Simulation summary

According to SCAN+rVV10, La2BiAs (space group P4/mmm) (pressurized to 0.5 GPa) has a density of states N(E) averaged over approximately E_F ± 0.2 eV of 0.083 states/eV per atom.

At the rev-vdW-DF2 level, InGaAlTe3 (space group Cm) (ε_biax = +0.8% in the (001) plane) shows a hole effective mass m_h* harmonically averaged over directions of 0.574 m0, an E_strained − E_unstrained of 0.660 meV/atom and an average of the two in-plane principal stresses (tension taken as positive) of 0.431 GPa.

According to r²SCAN, ThZrTiO6 (space group Cm) (-0.8% [100] uniaxial strain) has a volume of 13.8 Å³/atom.

According to LDA, anti-rutile Ti2N (+1.5% [110]/[001] shear strain) has a computed electronic band gap of 0.00 eV.